A surface Ru atom (bonded to 3 H and 9 Ru, and to Si of the adsorbate; 0.1 Å above the adsorbate-free surface's top heavy atom) beside intact adsorbed SiH2(NEt2)2 on Ru(0001) with 1 ML of H in fcc sites (0.63 nm⁻² coverage) was studied in r2SCAN ΔSCF on r2SCAN+rVV10 geometries (remark: its lab check passed, but had no case like this; at best metastable, as a reacted form is lower), where its EB(Ru 3d5/2) (EF = 0, calibrated to one experimental line) equals 279.76 eV, its XPS chemical shift of Ru 3d5/2 from the substrate component equals -0.23 eV, its initial-state term of ΔEB(Ru 3d5/2) relative to the substrate line equals -0.12 eV and its screening component of the substrate-referenced ruthenium 3d5/2 binding-energy shift equals -0.11 eV.